When Ac2MgO4 (Cmce) is calculated with DFT-PBEsol, the hole effective mass in the heaviest direction is 5.60 m0, the valence-band DOS effective mass is 5.65 m0, the separation ΔE between the top valence band and the next lower band at the hole band edge is 0.29 eV and the minimum splitting between the top two valence bands near the VBM is 0.12 eV.

We ran r2SCAN+rVV10 on YCuTe2 (P63mc) and found that its hole effective mass in the heaviest direction is 0.64 m0, its separation ΔE between the top valence band and the next lower band at the hole band edge is 0.02 eV, its smallest splitting between the lowest and next conduction bands near the conduction band minimum is 0.05 eV, its minimum splitting between the top two valence bands near the VBM is 0.00 eV and its Nv*K* (electrons) is 5.1.

When Be2AlAsSe2 (Pmn21) is calculated with r2SCAN+rVV10 (remark: or more), the hole effective mass in the heaviest direction is 50 m0.

We ran DFT-r2SCAN on LiGaO2 (I-42d) and found that its hole effective mass in the heaviest direction is 2.42 m0, its separation ΔE between the top valence band and the next lower band at the hole band edge is 0.00 eV, its smallest splitting between the lowest and next conduction bands near the conduction band minimum is 3.02 eV, its minimum splitting between the top two valence bands near the VBM is 0.00 eV, its energy separation between the CBM and the opposite-spin conduction band edge is 0.00 eV and its energy separation between the VBM and the opposite-spin valence band edge is 0.00 eV.

When wurtzite CdS (P63mc) is calculated with DFT-r2SCAN, the hole effective mass in the heaviest direction is 1.46 m0, the separation ΔE between the top valence band and the next lower band at the hole band edge is 0.00 eV, the minimum direct CB1–CB2 splitting near the CBM is 1.50 eV and the minimum splitting between the top two valence bands near the VBM is 0.00 eV. Measurements on CdS (P63mc) find a hole mass of 0.8 m_e (wurtzite).

When PbS (C2/m) is calculated with DFT-r2SCAN, the hole effective mass in the heaviest direction is 0.85 m0, the separation ΔE between the top valence band and the next lower band at the hole band edge is 0.35 eV, the smallest splitting between the lowest and next conduction bands near the conduction band minimum is 0.15 eV, the minimum splitting between the top two valence bands near the VBM is 0.20 eV, the energy separation between the CBM and the opposite-spin conduction band edge is 0.00 eV and the energy separation between the VBM and the opposite-spin valence band edge is 0.00 eV. Measurements on PbS (Fm-3m) find a hole mass of 0.1 m_e (approximate).

We ran DFT-r2SCAN on Sr2PdO3 (Immm) (remark: or more) and found that its hole effective mass in the heaviest direction is 50 m0.

We ran a calculation of effective masses (r2SCAN on HSE06's structure, without spin-orbit coupling) on LiHgSeBr (Pmm2) (remark: or more) and found that its hole effective mass in the heaviest direction is 50 m0.

When thortveitite-type In2Ge2O7 is calculated with DFT-r2SCAN, the hole effective mass in the heaviest direction is 7.30 m0, the separation ΔE between the top valence band and the next lower band at the hole band edge is 0.38 eV, the smallest splitting between the lowest and next conduction bands near the conduction band minimum is 4.44 eV, the minimum splitting between the top two valence bands near the VBM is 0.02 eV, the energy separation between the CBM and the opposite-spin conduction band edge is 0.00 eV and the energy separation between the VBM and the opposite-spin valence band edge is 0.00 eV.

When Rb2Pb4O7 (P-1) is calculated with DFT-r2SCAN, the hole effective mass in the heaviest direction is 6.75 m0, the separation ΔE between the top valence band and the next lower band at the hole band edge is 0.37 eV, the smallest splitting between the lowest and next conduction bands near the conduction band minimum is 1.07 eV, the minimum splitting between the top two valence bands near the VBM is 0.06 eV, the energy separation between the CBM and the opposite-spin conduction band edge is 0.00 eV and the energy separation between the VBM and the opposite-spin valence band edge is 0.00 eV.

When NaAgWSe4 (I222) is calculated with DFT-r2SCAN, the hole effective mass in the heaviest direction is 1.32 m0, the separation ΔE between the top valence band and the next lower band at the hole band edge is 0.34 eV, the smallest splitting between the lowest and next conduction bands near the conduction band minimum is 0.33 eV, the minimum splitting between the top two valence bands near the VBM is 0.13 eV and the average in-plane hole effective mass (r2SCAN) is 0.93 m0.

We ran DFT-r2SCAN on Ba2Sn(BO3)2 (C2/m) and found that its hole effective mass in the heaviest direction is 39.24 m0, its separation ΔE between the top valence band and the next lower band at the hole band edge is 1.97 eV, its smallest splitting between the lowest and next conduction bands near the conduction band minimum is 0.81 eV and its minimum splitting between the top two valence bands near the VBM is 1.80 eV.

When NaZnP (Pnma) is calculated with DFT-r2SCAN, the hole effective mass in the heaviest direction is 0.98 m0, the separation ΔE between the top valence band and the next lower band at the hole band edge is 0.04 eV, the smallest splitting between the lowest and next conduction bands near the conduction band minimum is 0.00 eV, the minimum splitting between the top two valence bands near the VBM is 0.01 eV and the larger of mean me* and mean mh* at the r²SCAN level is 0.79 m0.

When TlRa2TaO6 (Fm-3m) is calculated with DFT-r2SCAN, the hole effective mass in the heaviest direction is 0.87 m0, the separation ΔE between the top valence band and the next lower band at the hole band edge is 0.34 eV, the smallest splitting between the lowest and next conduction bands near the conduction band minimum is 2.15 eV, the minimum splitting between the top two valence bands near the VBM is 0.00 eV, the energy separation between the CBM and the opposite-spin conduction band edge is 0.00 eV and the energy separation between the VBM and the opposite-spin valence band edge is 0.00 eV.

When SrPbMgS4 (I-4) is calculated with DFT-r2SCAN, the hole effective mass in the heaviest direction is 3.29 m0, the separation ΔE between the top valence band and the next lower band at the hole band edge is 0.37 eV, the minimum direct CB1–CB2 splitting near the CBM is 2.76 eV, the minimum splitting between the top two valence bands near the VBM is 0.28 eV, the energy separation between the CBM and the opposite-spin conduction band edge is 0.00 eV and the energy separation between the VBM and the opposite-spin valence band edge is 0.00 eV.

When AlSbO4 (I41md) is calculated with DFT-r2SCAN, the hole effective mass in the heaviest direction is 1.92 m0, the separation ΔE between the top valence band and the next lower band at the hole band edge is 0.69 eV, the smallest splitting between the lowest and next conduction bands near the conduction band minimum is 2.35 eV and the minimum splitting between the top two valence bands near the VBM is 0.61 eV.

When Ca2SnO4 (Pbam) is calculated with DFT-r2SCAN, the hole effective mass in the heaviest direction is 4.16 m0, the separation ΔE between the top valence band and the next lower band at the hole band edge is 0.05 eV, the smallest splitting between the lowest and next conduction bands near the conduction band minimum is 1.30 eV, the minimum splitting between the top two valence bands near the VBM is 0.00 eV, the energy separation between the CBM and the opposite-spin conduction band edge is 0.00 eV and the energy separation between the VBM and the opposite-spin valence band edge is 0.00 eV.

We ran a calculation of effective masses (r2SCAN on HSE06's structure, without spin-orbit coupling) on CaTiN2 (Pmmn) and found that its hole effective mass in the heaviest direction is 1.73 m0, its separation ΔE between the top valence band and the next lower band at the hole band edge is 0.04 eV, its smallest splitting between the lowest and next conduction bands near the conduction band minimum is 1.66 eV and its minimum splitting between the top two valence bands near the VBM is 0.00 eV.

When NbOBr2 (C2) is calculated with r2SCAN+rVV10, the hole effective mass in the heaviest direction is 31.76 m0, the separation ΔE between the top valence band and the next lower band at the hole band edge is 1.51 eV, the smallest splitting between the lowest and next conduction bands near the conduction band minimum is 0.31 eV, the minimum splitting between the top two valence bands near the VBM is 1.16 eV, the electron effective mass along the lightest in-plane direction is 0.48 m0 and the intralayer anisotropy factor of me* (largest/smallest) is 2.7.

When Na4CuAgSb2 (C2/m) is calculated with r2SCAN+rVV10, the hole effective mass in the heaviest direction is 1.22 m0, the separation ΔE between the top valence band and the next lower band at the hole band edge is 0.50 eV, the smallest splitting between the lowest and next conduction bands near the conduction band minimum is 0.08 eV, the minimum splitting between the top two valence bands near the VBM is 0.19 eV and the highest conduction- or valence-band effective mass m* in any direction is 1.22 m0.

We ran r2SCAN+rVV10 on AlSb (F-43m) and found that its hole effective mass in the heaviest direction is 0.38 m0, its separation ΔE between the top valence band and the next lower band at the hole band edge is 0.00 eV, its smallest splitting between the lowest and next conduction bands near the conduction band minimum is 0.24 eV, its minimum splitting between the top two valence bands near the VBM is 0.00 eV, its energy separation between the CBM and the opposite-spin conduction band edge is 0.00 eV and its energy separation between the VBM and the opposite-spin valence band edge is 0.00 eV. Experiment gives it a hole mass of 0.4 m_e (zincblende, 300 K).

We ran DFT-r2SCAN on corundum-type Co2O3 and found that its hole effective mass in the heaviest direction is 11.93 m0, its separation ΔE between the top valence band and the next lower band at the hole band edge is 0.22 eV, its smallest splitting between the lowest and next conduction bands near the conduction band minimum is 0.14 eV and its minimum splitting between the top two valence bands near the VBM is 0.13 eV.

When Sn6SiO8 (F-43m) is calculated with r2SCAN+rVV10, the hole effective mass in the heaviest direction is 1.38 m0, the separation ΔE between the top valence band and the next lower band at the hole band edge is 1.35 eV, the smallest splitting between the lowest and next conduction bands near the conduction band minimum is 1.24 eV, the minimum splitting between the top two valence bands near the VBM is 0.00 eV, the energy separation between the CBM and the opposite-spin conduction band edge is 0.00 eV and the energy separation between the VBM and the opposite-spin valence band edge is 0.00 eV.

We ran r2SCAN+rVV10 on TlCl (Cmcm) and found that its hole effective mass in the heaviest direction is 0.81 m0, its separation ΔE between the top valence band and the next lower band at the hole band edge is 0.41 eV, its smallest splitting between the lowest and next conduction bands near the conduction band minimum is 0.58 eV and its minimum splitting between the top two valence bands near the VBM is 0.11 eV. In experiments on TlCl (Pm-3m), the hole mass is 0.98 m_e (along perpendicular to [100], polaron mass, X point, perpendicular to 100, cyclotron resonance).

When Mn3As2 (Pn-3m) is calculated with DFT-r2SCAN, the hole effective mass in the heaviest direction is 1.34 m0, the separation ΔE between the top valence band and the next lower band at the hole band edge is 0.39 eV, the smallest splitting between the lowest and next conduction bands near the conduction band minimum is 0.41 eV and the minimum splitting between the top two valence bands near the VBM is 0.00 eV.

When Ba3Pb5S8 (P1) is calculated with r2SCAN+rVV10, the hole effective mass in the heaviest direction is 0.42 m0, the separation ΔE between the top valence band and the next lower band at the hole band edge is 0.21 eV, the smallest splitting between the lowest and next conduction bands near the conduction band minimum is 0.04 eV, the minimum splitting between the top two valence bands near the VBM is 0.15 eV, the energy separation between the CBM and the opposite-spin conduction band edge is 0.00 eV and the energy separation between the VBM and the opposite-spin valence band edge is 0.00 eV.

When AlOI (Pmmn) is calculated with DFT-r2SCAN, the hole effective mass in the heaviest direction is 25.08 m0, the separation ΔE between the top valence band and the next lower band at the hole band edge is 0.10 eV, the smallest splitting between the lowest and next conduction bands near the conduction band minimum is 0.25 eV, the minimum splitting between the top two valence bands near the VBM is 0.00 eV and the average in-plane hole effective mass (r2SCAN) is 0.42 m0.

We ran r2SCAN+rVV10 on BiBr3 (R-3c) and found that its hole effective mass in the heaviest direction is 0.39 m0, its separation ΔE between the top valence band and the next lower band at the hole band edge is 0.72 eV, its smallest splitting between the lowest and next conduction bands near the conduction band minimum is 0.67 eV, its minimum splitting between the top two valence bands near the VBM is 0.63 eV, its heavier-carrier mean m* is 0.46 m0 and its heavier-to-lighter carrier mean effective mass ratio is 1.20.

We ran r2SCAN+rVV10 on S2Br2 (Aea2) and found that its hole effective mass in the heaviest direction is 16.64 m0, its separation ΔE between the top valence band and the next lower band at the hole band edge is 0.08 eV, its smallest splitting between the lowest and next conduction bands near the conduction band minimum is 0.00 eV, its minimum splitting between the top two valence bands near the VBM is 0.00 eV, its heavier-carrier mean m* is 3.46 m0 and its heavier-to-lighter carrier mean effective mass ratio is 2.56.

When CaHgO2 (R-3m) is calculated with r2SCAN+rVV10, the hole effective mass in the heaviest direction is 2.33 m0, the separation ΔE between the top valence band and the next lower band at the hole band edge is 0.00 eV, the smallest splitting between the lowest and next conduction bands near the conduction band minimum is 2.27 eV, the minimum splitting between the top two valence bands near the VBM is 0.00 eV, the energy separation between the CBM and the opposite-spin conduction band edge is 0.00 eV and the energy separation between the VBM and the opposite-spin valence band edge is 0.00 eV.

When KCaI2Br (Cmcm) is calculated with r2SCAN+rVV10, the hole effective mass in the heaviest direction is 2.90 m0, the separation ΔE between the top valence band and the next lower band at the hole band edge is 0.19 eV, the smallest splitting between the lowest and next conduction bands near the conduction band minimum is 0.16 eV, the minimum splitting between the top two valence bands near the VBM is 0.09 eV, the energy separation between the CBM and the opposite-spin conduction band edge is 0.00 eV and the energy separation between the VBM and the opposite-spin valence band edge is 0.00 eV.

We ran r2SCAN+rVV10 on Rb2CrSe2 (Immm) (remark: or more) and found that its hole effective mass in the heaviest direction is 50 m0.